First-principles data

Mo2RhCo (space group Pmmm) by HSE06 => theoretical energy gap 0.0 eV